substitutional N on an O site with added H near the amorphous Al2O3/amorphous InGaZnO4 interface, 6.6 Å from interface 2 on the amorphous InGaZnO4 side; DFT-HSE06 (remark: one site in one model; the passivant doesn't stay bonded at the defect; this method missed its lab check); A_iso(14N) of the atom with the highest spin population, q = +5 15.8 MHz
In-Ga-Zn oxide (amorphous, 1:4:1 metal atomic ratio), O atom (neighbours Ga at 1.90 Å (which has 4 O), Ga at 1.91 Å (5 O), In at 2.18 Å (5 O)), sample 5, generated by quenching, no defect introduced; HSE06 ΔSCF on r²SCAN geometries (remark: not checked against measurements; a learned potential made the glass); O 1s core-level binding energy shift relative to the O average in the defect-free film 0.29 eV
monoclinic ZrO2, substitutional N impurity at the O site adjacent to a substitutional Ga impurity at the Zr site, charge state +2, at the O site coordinated by 3 Zr at 2.05–2.16 Å; DFT-r2SCAN (remark: such values missed their lab check, which had only other elements); initial-state Zr 3d BE shift vs. pristine bulk (one atom, 2.7 Å from defect center) 0.40 eV; initial-state Zr 3d BE shift vs. pristine bulk (one atom, 3.4 Å from defect center) 0.50 eV; Zr 3d ΔBE (initial state, defective minus perfect crystal, 2-atom average at 3.7 Å from the defect center) 0.50 eV
Pca21 HfO2 with N replacing 3.12% of the anions and H replacing 3.12% of the anions, stress-free Hf32O60N2H2 supercell, uniform polarization switching with interchange of the polar and nonpolar layers; r²SCAN+rVV10 (remark: not checked against measurements); reaction energy of polarization switching, E_final − E_initial, without dopant rearrangement 38.4 meV per formula unit; P_s along c (ΔP/2) 52.4 μC/cm²
amorphous HfO2 on amorphous In2O3, O atom (bonded to 1 H at 1.05 Å, 2 Hf at 2.15 Å and 1 In at 2.26 Å; bonded to the added H; 1.7 Å into the amorphous HfO2 from the interface) at Al on In's site with added H (charge +1; 1.0 Å into the amorphous HfO2 from the interface) in a stack; PBEsol ΔSCF on HSE06 geometries (remark: atoms' shifts narrowly missed their lab check; one small model of the interface); O 1s core-level shift (CLS) referenced to the same atom in the defect-free cell 1.52 eV; initial-state component of the O 1s CLS vs. the same atom in the defect-free cell 1.14 eV; O 1s ΔBE, final-state part (with defect minus without, same atom) 0.38 eV
a-HfO2 surface at a coverage of 6.7 OH/nm², band of the bend of OH bonded to two Hf (the highest in wavenumber of 6 such; one mode per cell) at the reacting site before the step O-H* + O-HfCl3* → (O)2HfCl2* + HCl (earlier: HfCl4 binds at O-H and loses Cl as HCl), cell area 1.2 nm²; rev-vdW-DF2 (remark: such values missed their lab check in r2SCAN+rVV10; one small patch, and a learned potential made the glass); harmonic frequency ω 1282 1/cm
cluster of 2 Nb atoms on the clean (100) surface of distorted cubic TaN, lowest-energy isomer identified, without surface reaction; RPBE (remark: the same calculation in r2SCAN+rVV10 missed its lab check; rests on an intact structure that is metastable against reacting with the surface; a soft, vacancy-free slab, unlike the real crystal); binding energy per atom relative to isolated adatoms (positive = bound) 0.90 eV; dissociation energy for loss of one atom as an isolated adatom 1.79 eV
the reaction Mo((CH3)3CN)2(N(CH3)2)* → Mo((CH3)3CN)(N(CH3)2)* + (CH3)3CN* on Si-terminated Mo5Si3(110); harmonic transition-state theory on rev-vdW-DF2 (remark: this method missed its lab check on barriers); 200 °C forward rate constant, log10(k/s⁻¹) 11.6; 300 °C forward rate constant, log10(k/s⁻¹) 11.9; 400 °C forward rate constant, log10(k/s⁻¹) 12.0
W (space group Im-3m), (523) surface plane, unreconstructed (211) vicinal; r²SCAN+rVV10 on rescaled PBEsol geometries (remark: not checked against measurements); vacuum work function 4.49 eV [expt.: W (Im-3m): work function = 4.55 eV (thermionic)]
rutile (TiO2), interstitial Mo atom; DD-RSH-CAM (remark: a lower state may be missing; less sure for a partly filled d or f shell; a charge may not be stable; this method missed its lab check); (2+/3+) charge transition level above the VBM 3.28 eV; (2+/3+) charge transition level below the CBM 0.83 eV; (+/2+) charge transition level above the VBM 3.47 eV; (+/2+) charge transition level below the CBM 0.65 eV; (0/+) charge transition level above the VBM 3.57 eV; (0/+) charge transition level below the CBM 0.55 eV
Al-for-Sn substitution in suspended single-layer SnSe with puckered (phosphorene-like) structure; DFT-HSE06 (remark: not checked against measurements); E_f(q=0) relative to fcc Al and α-Sn -0.15 eV
AsH3 adsorbed on fluorinated bixbyite In2O3(111), with 3.4 bridging F per nm², coverage 0.56 per nm², intact; r²SCAN+rVV10; deformation energy of the substrate 0.09 eV; E_def(adsorbate) 0.07 eV; E_int between the deformed adsorbate and surface -0.89 eV; non-local van der Waals contribution to the adsorption energy -0.20 eV; ΔZPVE upon adsorption 0.07 eV; top harmonic vibrational wavenumber of the adsorbate 2289 1/cm
[Mg(C3H3O4)(H2O)4]⁺(aq) = [Mg(C3H2O4)(H2O)4](aq) + H⁺(aq), ligand, in any protonation state: malonate; PBE0-D3(BJ)/SMD//B3LYP-D4 with 12 explicit outer waters (remark: the same calculation in ωB97M-V/SMD missed its lab check; the method's mean absolute error on like measurements is 2.2 log units); pKa (25 °C) 4.6
aqueous conversion of [Ta(C6H5O3)(OH)4] (distorted octahedral, singlet, ligand bound by 1 carbonyl O and 1 phenolic O) to [Ta(C6H5O3)(OH)4(H2O)] (octahedral, singlet, ligand bound by 1 phenolic O), balanced by liquid water; ligand, in any protonation state: maltolate; PBE0-D3(BJ)/SMD//B3LYP-D4 with no outer waters (remark: not checked against measurements); standard Gibbs energy change (ΔG°, 25 °C) 25.5 kJ mol⁻¹
SiC (space group P63mc), Be substituting for Si at the 30° Si-core basal Shockley partial, 4H polytype, Burgers vector 1/3⟨1-100⟩, line along ⟨11-20⟩, glide plane (0001), core structure: glide set, with its core atoms paired along the line, one defect per 12.3 Å of line; DFT-r2SCAN (remark: this method missed its lab check in Si); segregation energy from the bulk (charge state -2) to the dislocation core (charge state 0), Fermi level at mid-gap, sign chosen so that positive means attraction 1.91 eV; binding energy to the dislocation in charge state 0 (positive = attractive) 3.57 eV; binding energy to the dislocation in charge state -1 (positive = attractive) 1.76 eV; binding energy to the dislocation in charge state -2 (positive = attractive) 0.32 eV
pristine (111) facet of Pt, ordered monolayer of the phosphonic acid C12H11O3P (R-PO(OH)2 → RPO3H* + ½ H2, R = biphenyl-4-yl), areal density 5 nm⁻², 2-molecule supercell; r²SCAN+rVV10 on rev-vdW-DF2 geometries (remark: not checked against measurements; includes a rearrangement of the surface); grafting energy per molecule from the vapour onto the ungrafted surface (favourable when negative) -1.71 eV
In-Ga-Zn oxide (amorphous, 2:3:1 metal atomic ratio), Ga atom (bonded to 4 O; 3.67 Å from the defect) at an O vacancy (charge +2; the missing O was bonded to 2 In and 2 Ga; nearest metals Ga at 2.4 Å, In at 2.5 Å, Ga at 2.6 Å, In at 2.9 Å and In at 3.6 Å); DFT-r2SCAN (remark: such values missed their lab check; a learned potential made the glass); nuclear quadrupole coupling constant C_Q of ⁷¹Ga 15.3 MHz; quadrupolar asymmetry 0.21
RuSi (space group Pm-3m), in compression along [111], other stresses relaxed; DFT-PBEsol (remark: past the first instability in r2SCAN); compressive Cauchy stress at a compressive strain of 24% 304.2 GPa; compressive Cauchy stress at a compressive strain of 26% 359.5 GPa; compressive Cauchy stress at a compressive strain of 28% 422.7 GPa; compressive Cauchy stress at a compressive strain of 30% 494.4 GPa
Si3H8 adsorbed on the Cp-precovered, Co/Si-terminated CoSi(100) surface (1.9 Cp/nm²), surface cell area 1.56 nm²; optB88-vdW//rev-vdW-DF2 (remark: the same calculation in rev-vdW-DF2 missed its lab check on clean surfaces; an adsorbate has partly split; an adsorbed state may be short-lived; it may split as it lands); energy of adsorption (negative = exothermic) -2.81 eV
wet-etch step in which aqueous OH⁻ breaks the Hf-O bond of the HfO2 cluster model Hf(OH)3-OHf(OH)3, hydrolysis reaction, 6 additional explicit waters, etchant concentration 1 mol/L; B3LYP-D4/C-PCM (remark: this method missed its lab check; the metal has fewer neighbors than in many solids, so may react far more easily than its film; the metal may hold too few waters; ωB97M-V's barriers on metals are below measured ones; forms with a further bridge, which can be much lower, were left out); free energy difference at 25 °C between the two points that fix the ωB97M-V barrier (upper minus lower) 52.7 kJ mol⁻¹
Rh(111) + 24.1 F/nm² (adsorbed on the bare surface), 0.75 nm² surface cell; r²SCAN+rVV10 (remark: a rebuilt layer, which a real surface needn't reach; r2SCAN+rVV10's magnetism here may be an artefact); ⟨q_Bader⟩ before modification, lifted surface Rh bonded to 6 added F -0.05 e; mean Bader charge on the modified surface, lifted Rh bonded to 6 added F 1.73 e; mean interatomic distance r(Rh–Rh) in the intact back bonds before the surface is modified, for a lifted surface Rh that goes on to bind 6 added F 2.679 Å; mean interatomic distance r(Rh–Rh) in the intact back bonds once the surface is modified, for a lifted surface Rh with 6 added F attached 3.125 Å
Si0.5Ge0.5(100), with OH on each dimer's Si and H on its Ge, on alternate sides of the row, band of the antisymmetric Hf-Cl stretch of Cl bonded to Hf (mixed with the motion of the slab's own bonds; 2 modes per cell) at the reacting site after the step O-H* + HfCl4 → O-HfCl3* + HCl, 1.2 nm² cell; rev-vdW-DF2 (remark: not checked against measurements; one random arrangement of the alloy; the product may have lower forms; less sure, as it couples to atoms that were held); infrared intensity I_⊥ (per cell, field perpendicular to the surface plane) 20 km/mol
zinc-blende GaP (space group F-43m), Cu on Ga's site, charge 0, spin 1, about C3v symmetry, nucleus: P with 4 Ga at 2.36 to 2.38 Å, 5.92 Å from the atom with the most spin, mean of 6 alike; DFT-HSE06 (remark: sensitive to the k-mesh; the isotropic part lacks core polarization); smallest-magnitude principal value of the ³¹P hyperfine tensor 3.14 MHz; intermediate-magnitude principal value of the ³¹P hyperfine tensor 3.60 MHz; ³¹P principal hyperfine coupling constant (largest in magnitude) 27.6 MHz
In-Ga-Zn oxide (amorphous, 1:3:6 metal atomic ratio), O atom (bonded to 1 Ga and 3 Zn; 3.04 Å from the defect) at an O vacancy holding two H (charge 0; as two H on metals; the missing O was bonded to 4 Zn; nearest metals Zn at 1.8 Å, Zn at 2.1 Å, Zn at 2.4 Å, Zn at 2.8 Å and Ga at 3.4 Å); HSE06 on r²SCAN geometries (remark: such values missed their lab check; a learned potential made the glass); ¹⁷O quadrupolar coupling constant C_Q 4.15 MHz
Si-rich a-SiN:H (13% H) containing one added Ir atom, charge state q = -1, lowest-energy site per supercell, averaged over supercells; DFT-r2SCAN (remark: this method missed its lab check; the glass is a bond-switching model); minimum interatomic distance to Ir 1.91 Å
WC (space group P-6m2), Sb migration by the interstitial mechanism; RPBE on r²SCAN geometries (remark: not checked against measurements); migration barrier within the (001) plane 4.30 eV; upper bound on the 3D migration barrier 5.89 eV; solution energy at the highest saddle point, relative to bulk Sb 16.94 eV
clean Ge(100)-p(2×2) with buckled dimers, N atom (bonded to H and 2 Si, and to Ge of the surface) of intact adsorbed SiMe3(NHSiMe3), adsorbate coverage of 0.78 per nm²; HSE06 ΔSCF on r²SCAN+rVV10 geometries (remark: its lab check passed, but had no case like this); N 1s BE (vs. E_vac of the adsorbate-free surface, one-point calibration to experiment) 403.79 eV
Ru (space group P63/mmc), brittle cleavage along a (0001) sheet of Fe solutes occupying Ru lattice sites, Fe at the cleaved surface after relaxation, Fe areal density 3.95 nm⁻², i.e. 1 per 4 in-plane primitive cells, uncharged cell, interlayer spacing 2.13 Å at the cut; DFT-r2SCAN; Bader charge on Fe 0.47 e; minimum Fe-Ru distance 2.59 Å; z(Fe) − z(topmost host atom) 0.03 Å; atomic magnetic moment of iron 3.12 μB
ordered Mg0.5Zn0.5O (space group Pmc21), substitutional Na impurity at the Mg site, chemically ordered alloy; DD-RSH-CAM; nearest-neighbor Na-O distance (charge state +1) 2.12 Å; displacement of Na from the lattice site in charge state +1 0.05 Å; nearest-neighbor Na-O distance (charge state 0) 2.14 Å; displacement of Na from the lattice site in charge state 0 0.07 Å; nearest-neighbor Na-O distance (charge state -1) 2.18 Å; displacement of Na from the lattice site in charge state -1 0.02 Å
pristine tantalum (110) substrate, N atom (in NH; bonded to H, and to 4 Ta of the surface) of the adsorbed product of the step NH2* → NH* + H* (earlier: NH2 is adsorbed alone), adsorbate coverage of 0.81 per nm²; r²SCAN ΔSCF on r²SCAN+rVV10 geometries (remark: not checked against measurements; the product may have lower forms); shift in N 1s core ionisation energy (binding energy plus adsorbate-free surface work function) relative to nitrogen attached to 3 H in NH3 gas -3.34 eV; N 1s binding-energy shift excluding final-state relaxation, with the pre-adsorption surface work function added (reference: N bonded to 3 H in gas-phase NH3) 1.64 eV; final-state (FS) term of the N 1s CLS (ref. N bound to 3 H in NH3 gas, adsorbate-free surface WF added) -4.98 eV
hydroxylated (0001) surface of α-Al2O3 with a bridging OH density of 15.3 nm⁻², O atom (bonded to C and In; accepting an H bond from O; one of 6 alike) of intact adsorbed In(acac)3, adsorbate coverage of 0.73 per nm²; r²SCAN ΔSCF on r²SCAN+rVV10 geometries (remark: its lab check passed, but had no case like this); O 1s BE (vs. E_vac of the adsorbate-free surface, one-point calibration to experiment) 535.88 eV; O 1s relative binding energy (substrate line set to zero) 1.64 eV; O 1s XPS shift due to initial-state effects, measured from the substrate's own peak 1.80 eV; ΔBE_final(O 1s) vs. substrate peak -0.16 eV
tetragonal P4mm PbZr0.5Ti0.5O3(001) slab between two Ir-terminated IrAl(001) contacts held at the same potential, 16 cation planes thick, ending in (Zr,Ti)O2 below and PbO above, ordered alloy, CsCl-type IrAl strained to fit the film, abrupt single-domain model, polarized toward the top interface; RPBE on r²SCAN+rVV10 geometries (remark: the same calculation in HSE06 missed its lab check; the electrode is strained by up to 5.7%; sensitive to the k-mesh); electron Schottky barrier height with polarization pointing away from the interface 1.08 eV; electron Schottky barrier height with polarization pointing toward the interface 1.00 eV; E_F − E_V at the interface that the polarisation points away from 1.41 eV; p-type Schottky barrier with polarisation pointing towards the interface 1.49 eV